Computed values

Calculations on Nb6AuAl (space group Pm-3) with r2SCAN meta-GGA yield an ω$_{p}$ of 3.22 eV, an RMS Fermi velocity of 2.25 ×10⁵ m/s, a bulk resistivity × electron mean free path of 12.4 ×10⁻¹⁶ Ω m² and a degree of spin polarization of the current of -12 %.